First-principles data

1. cinnabar-type HgTe, +2% biaxial strain in (11-20), no Poisson relaxation: AM05 E_strain 6.386 meV/atom, direction-averaged in-plane stress σip (positive for tension) 1.778 GPa
2. MnSi2 (#181): DFT-HSE06 cell volume per atom 11.4 Å3/atom